First-principles data

| formula | theory | result |
|---|---|---|
| decomposition of surface-bound CH₃CH₂CH₂CH to surface-bound CH₃CH₂CH₂C and hydrogen adatom on Mo(110) | rev-vdW-DF2 | C-H separation at the saddle point for the dissociating bond 1.48 Å; magnitude of the imaginary frequency at the transition state in the rigid-slab approximation 828 cm⁻¹; Q_ads^TS (Bader, net) -0.93 e; ZPE correction to E_a,fwd -0.07 eV |
| surface reaction cyclo[C(C(C)(CH))CHCHC(CH₂)CHCH](a) → cyclo[C(C(C)₂)CHCHC(CH₂)CHCH](a) + H(a) on the Ru(0001) facet | rev-vdW-DF2 | C-H separation at the saddle point for the dissociating bond 1.58 Å; magnitude of the imaginary frequency at the transition state in the rigid-slab approximation 794 cm⁻¹; Q_ads^TS (Bader, net) -1.37 e; ZPE correction to E_a,fwd -0.13 eV |
| the reaction CCHCHCHC(C)O* + O* → CCHCHCC(C)O* + OH* on Ir(211) | rev-vdW-DF2 | C-H separation at the saddle point for the dissociating bond 1.37 Å; length of the forming H-O bond in the transition state 1.31 Å; magnitude of the imaginary frequency at the transition state in the rigid-slab approximation 1557 cm⁻¹; Q_ads^TS (Bader, net) -1.50 e; ZPE correction to E_a,fwd -0.17 eV |